First-principles data

According to r2SCAN, Y5N4 (P-3m1) has a mass per unit volume of 5.50 g cm⁻³, an energy relative to competing phases of 14 meV per atom, a cohesive energy of 6.14 eV atom⁻¹ and a density of states at the Fermi level of 0.21 per eV per atom. At the r2SCAN level, SrYO2 (Pca21) shows a mass per unit volume of 4.08 g cm⁻³, a cohesive energy of 6.00 eV atom⁻¹ and a density of states at the Fermi level of 0.114 per eV per atom. At the r2SCAN+rVV10 level, YCuNiS4 (Pm) shows a mass per unit volume of 4.56 g cm⁻³, an energy relative to competing phases of 87 meV per atom, a cohesive energy of 4.72 eV atom⁻¹ and a density of states at the Fermi level of 0.01 per eV per atom. According to r2SCAN+rVV10, SiTeO5 (P21) has a mass per unit volume of 4.35 g cm⁻³, an energy relative to competing phases of 26 meV per atom and a cohesive energy of 4.94 eV atom⁻¹. At the r2SCAN+U level, KSr2Ti2OsO9 (P-3m1) shows a mass per unit volume of 5.94 g cm⁻³ and an energy relative to competing phases of 6 meV per atom. At the r2SCAN+rVV10 level, Mn2Ta9S6 (P-62m) shows a mass per unit volume of 10.59 g cm⁻³, an energy relative to competing phases of 40 meV per atom, a cohesive energy of 6.68 eV atom⁻¹ and a density of states at the Fermi level of 0.52 per eV per atom. According to r2SCAN+U+rVV10, CuZn9O10 (Cm) has a mass per unit volume of 5.77 g cm⁻³ and an energy relative to competing phases of 38 meV per atom. According to r2SCAN+rVV10, Cu2Pd3Te4 (P21/c) has a mass per unit volume of 8.64 g cm⁻³, an energy relative to competing phases of 61 meV per atom, a cohesive energy of 3.73 eV atom⁻¹ and a density of states at the Fermi level of 0.19 per eV per atom. At the r2SCAN+rVV10 level, Au2RuO5 (P21/c) shows a mass per unit volume of 9.95 g cm⁻³, an energy relative to competing phases of 54 meV per atom, a cohesive energy of 4.09 eV atom⁻¹ and a density of states at the Fermi level of 0.12 per eV per atom. According to r2SCAN, Y9C (P63/mmc) has a mass per unit volume of 4.42 g cm⁻³, an energy relative to competing phases of 7 meV per atom, a cohesive energy of 4.59 eV atom⁻¹ and a density of states at the Fermi level of 0.61 per eV per atom. At the r2SCAN+U level, Li3CoRh2O6 (C2/m) shows a mass per unit volume of 5.91 g cm⁻³. According to r2SCAN+U, NiFe2SiO6 (Cmme) has a mass per unit volume of 4.74 g cm⁻³ and an energy relative to competing phases of 169 meV per atom. According to r2SCAN+rVV10, K3PtI (P-6m2) has a mass per unit volume of 4.03 g cm⁻³, an energy relative to competing phases of 181 meV per atom and a cohesive energy of 2.65 eV atom⁻¹. At the r2SCAN+rVV10 level, Sn2SbO6 (P3) shows a mass per unit volume of 6.70 g cm⁻³, an energy relative to competing phases of 117 meV per atom and a cohesive energy of 4.69 eV atom⁻¹. According to r2SCAN, TaFe2Rh (F-43m) has a mass per unit volume of 11.76 g cm⁻³, an energy relative to competing phases of 105 meV per atom, a cohesive energy of 5.85 eV atom⁻¹ and a density of states at the Fermi level of 0.69 per eV per atom. According to r2SCAN+rVV10, Pt3CTe (R-3) has a mass per unit volume of 14.24 g cm⁻³, an energy relative to competing phases of 339 meV per atom, a cohesive energy of 5.52 eV atom⁻¹ and a density of states at the Fermi level of 0.42 per eV per atom.